With LDA, we obtain for Sb4S3Se3 (Pm, No. 6) an E_form of -0.27 eV atom⁻¹.
With MS2, we obtain for a Si-on-As substitution (Si_As) (site 2 of 2) in CrAsBr (R3m, No. 160) (25% Si) a cell spin magnetic moment of 9 Bohr magnetons and a max. atomic spin moment m_s of 2.641 Bohr magnetons.
With optB86b-vdW, we obtain for a neutral Ge vacancy (V_Ge) (next to 1 Ge and 3 Si) in Ge3Si5 (Cmm2, No. 35) (32-atom cell, Ge-rich) (remark: doubtful: it includes the strain energy of another functional's geometry) a formation energy of 2.77 eV.
Calculations on a (11-20) film of CdZn3S4 (about 8 Å thick (on the ordered crystal's own axes), with Te for the outermost S) with revPBE yield an electron affinity χ of 3.57 eV.
With PBE, we obtain for NaH6TeO6F (R3, No. 146) a lattice parameter along the a axis of 6.116 Å and a length of lattice vector c of 13.50 Å.
Calculations on the (11-20) face of Ga2Al2Sb3As (R3m, No. 160) (6.5 Å film) with PBE yield an electron affinity χ of 4.70 eV.
Calculations on the (010) face of Pb3GeSn2 (Imm2, No. 44) (20.9 Å film) with r2SCAN yield a calculated band gap of 0.00 eV.
Calculations on the (100) face of Si2CN4 (Aea2, No. 41) (11.1 Å film) with PET-MAD-S 1.6+D3(BJ) (machine-learned potential) yield a surface formation energy of 1.51 J m⁻².